Calculated properties

[PET-MAD, by classical dynamics at 300 K] La1 Si3 Ta1 (space group P6_3/mmc, hexagonal), temperature: 1600: linear thermal expansivity at 300 K by molecular dynamics using a universal machine-learned force field = 9.4 ppm/K
[PET-MAD, by classical dynamics at 300 K] Al1 Ni2 Y2 (space group Immm, orthorhombic), temperature: 800: linear thermal expansivity at 300 K by molecular dynamics using a universal machine-learned force field = 13.66 ppm/K
[PET-MAD, by classical dynamics at 300 K] Ca1 Pd2 Sc1 (space group P4/mmm, tetragonal), temperature: 1200: linear thermal expansivity at 300 K by molecular dynamics using a universal machine-learned force field = 16.4 ppm/K
[PET-MAD, by classical dynamics at 300 K] B4 Sc1 Ti1 (space group P6/mmm, hexagonal), temperature: 1600: linear thermal expansivity at 300 K by molecular dynamics using a universal machine-learned force field = 11.9 ppm/K